Simulation summary

We ran DFT (r2SCAN) on W2Tc2H3 (Pbam) and found that its ΔE$_f$ is 0.06 eV/atom.

When Pt$_2$ZnGa (I4/mmm) is calculated with DFT (r2SCAN), the ΔE$_f$ is -0.61 eV/atom.

We ran r2SCAN+rVV10 on InBi2Te (P-3m1) and found that its ΔE$_f$ is -0.19 eV/atom.

When LuFe$_{10}$Si$_2$ (Immm) is calculated with DFT (r2SCAN), the ΔE$_f$ is -0.20 eV/atom.

We ran r2SCAN+U on TiMnGeO₆ (#31) and found that its ΔE$_f$ is -2.35 eV/atom.

When Bi (P6$_3$mc) is calculated with r2SCAN+rVV10, the ΔE$_f$ is 0.03 eV/atom.

When Mg3Be4CO2N2 (R-3m) is calculated with DFT (r2SCAN), the ΔE$_f$ is -1.56 eV/atom.

When Cs$_3$FeI$_4$F (Cm) is calculated with r2SCAN+U, the ΔE$_f$ is -1.65 eV/atom.

We ran DFT (r2SCAN) on calcite-type ScBO$_3$ (R$\bar{3}$c) and found that its ΔE$_f$ is -3.27 eV/atom.

We ran DFT (r2SCAN) on Zr$_3$O$_2$ (Amm2) (no spin) and found that its ΔE$_f$ is -2.32 eV/atom.

When Hf$_{12}$Re$_3$Ir$_{49}$ (I4/mmm) is calculated with DFT (r2SCAN), the ΔE$_f$ is -0.68 eV/atom.

When HgTeS3 (R3c) is calculated with DFT (r2SCAN), the ΔE$_f$ is 0.01 eV/atom.

When SrRu$_2$O$_4$ (I4$_1$) is calculated with DFT (r2SCAN), the ΔE$_f$ is -1.60 eV/atom.

When BaY$_2$Mg$_2$C$_3$ (I4/mmm) is calculated with DFT (r2SCAN), the ΔE$_f$ is 0.21 eV/atom.

When Li$_2$AlNF$_2$ (P4/nmm) is calculated with DFT (r2SCAN), the ΔE$_f$ is -2.54 eV/atom.

We ran r2SCAN+rVV10 on AgMn$_2$GaTe$_4$ (C2) and found that its ΔE$_f$ is -0.36 eV/atom.

We ran hybrid DFT (HSE06) on half-Heusler LiMgAs and found that its ΔE$_f$ is -0.85 eV/atom.

We ran DFT (r2SCAN) on BaGeSi (Pnma) and found that its ΔE$_f$ is -0.53 eV/atom.

When CaBiGaO4 (P21/c) (no spin) is calculated with r2SCAN+U, the ΔE$_f$ is -2.25 eV/atom.

When Y$_2$RuO$_6$ (C2/c) is calculated with DFT (r2SCAN), the ΔE$_f$ is -2.50 eV/atom.

When Li$_{11}$RhGa$_4$ (P$\bar{4}$3m) is calculated with DFT (r2SCAN), the ΔE$_f$ is -0.29 eV/atom.

When Y$_3$InN$_4$ (P3m1) is calculated with DFT (r2SCAN), the ΔE$_f$ is -1.47 eV/atom.

We ran DFT (r2SCAN) on RuB$_3$ (P$\bar{6}$m2) and found that its ΔE$_f$ is -0.16 eV/atom.

When BaMnCrO6 (P21/c) is calculated with r2SCAN+U, the ΔE$_f$ is -2.25 eV/atom.

We ran DFT (r2SCAN) on Fe$_3$Zn$_3$Ge$_4$ (Im$\bar{3}$m) and found that its ΔE$_f$ is 0.25 eV/atom.

When CoTiW$_2$S$_6$ (Cmcm) is calculated with r2SCAN+rVV10, the ΔE$_f$ is -0.98 eV/atom.

We ran r2SCAN+rVV10 on La$_2$NiSnS$_6$ (Cc) and found that its ΔE$_f$ is -1.51 eV/atom.

When ScTi$_3$Sb$_4$ (R$\bar{3}$m) is calculated with r2SCAN+rVV10, the ΔE$_f$ is -0.71 eV/atom.

We ran DFT (r2SCAN) on ScGa$_3$N$_4$ (Pmc2$_1$) and found that its ΔE$_f$ is -0.93 eV/atom.

We ran DFT (r2SCAN) on Ca$_2$PdWO$_6$ (P2$_1$/c) and found that its ΔE$_f$ is -2.41 eV/atom.

Experimentally, KCN (Fm-3m) has a formation enthalpy of -113 kJ/mol (298 K). We ran DFT (r2SCAN) on KCN (P4/mmm) and found that its ΔE$_f$ is -0.35 eV/atom.

We ran r2SCAN+rVV10 on ZrRuF8 (C2/c) and found that its ΔE$_f$ is -2.96 eV/atom.